We ran WC on ScLaO3 (#156) (remark: doubtful) and found that its hole mass (harmonic mean over directions) is 1.998 m_e.

We ran DFT (PBE) on TiCuRbN2 (#115) and found that its hole mass (harmonic mean over directions) is 1.470 m_e.

We ran rev-vdW-DF2 on Mo2W2SeTe7 (#6) (remark: doubtful) and found that its hole mass (harmonic mean over directions) is 1.718 m_e.

When ScLaB2O6 (#148) (under uniaxial strain of +1.5% in the [11-20] direction) is calculated with DFT (PBEsol) (remark: doubtful), the hole mass (harmonic mean over directions) is 1.764 m_e.

When ZnCdGeO4 (#74) (+1% equibiaxial strain in (010)) is calculated with DFT (PBEsol) (remark: doubtful), the hole mass (harmonic mean over directions) is 2.699 m_e.

We ran DFT-LDA on Zn4CdMgS6 (#160) (+0.5% equibiaxial strain in (11-20)) and found that its hole mass (harmonic mean over directions) is 0.545 m_e, its energy relative to the unstrained cell is 0.307 meV/atom and its mean in-plane stress, positive in tension is 0.632 GPa.

We ran DFT (PBE) on TiHfO4 (#31) and found that its hole mass (harmonic mean over directions) is 2.100 m_e.

When ZnPb2O3 (#71) is calculated with DFT (PBE), the hole mass (harmonic mean over directions) is 0.320 m_e.